First-principles data

| formula | case | functional | remark | ¹⁷O C_Q [MHz] |
|---|---|---|---|---|
| InGaZnO₄ (amorphous, quench rate = 270 K/ps) | O atom (bonded to 1 Ga and 3 Zn at 1.90 to 2.06 Å), no defects, quench #3 | LAK on r²SCAN geometries | such values missed their lab check; a learned potential made the glass | 2.25 |